formula, space group, system, theory, remark, result
3R-molybdenum diselenide, -, +0.5% axial strain in the [1-100] direction, PET-MAD-S 1.6+D3(BJ) (machine-learned potential), -, volume per atom 21 Å^3/atom
Ba3MgO, Pm-3m, (001) plane strained biaxially by -2%, r²SCAN, without LO-TO splitting, top zone-centre optical mode 152 1/cm
CsCl-type VFe, -, -, PET-OMat-S (machine-learned potential), without LO-TO splitting, top zone-centre optical mode 203 1/cm
Ta2NbAsP2, Amm2, "-3% strain along the [001] axis, no transverse cell relaxation", MACE-MPA-0 (machine-learned potential), -, energy difference ΔE with respect to the unstrained lattice 15.38 meV atom⁻¹; tension-positive uniaxial stress -10.81 GPa
AgCu, Pm-3m, -, optB88-vdW, -, bulk modulus B_0 116 GPa
theta-alumina, -, +1.6% axial strain in the [100] direction, r²SCAN, -, longest Al–neighbour distance in the first coordination sphere 1.995 Å; strain averaged over the two transverse directions -0.435 %
ZnAlAsSe, R3m, -, PBEsol+D3(BJ), -, bulk modulus B_0 70 GPa
cadmium oxide, Fm-3m, -, GGA-PBEsol, -, electronic DOS in a window of about ±0.2 eV centered on the Fermi energy 0.244 states/eV per atom; average v_F 2.312 10⁵ m/s; isotropic shear modulus μ (Hill approximation) 48.25 GPa; Hill-averaged Young's modulus 130.4 GPa; C11 214.2 GPa; C12 111.4 GPa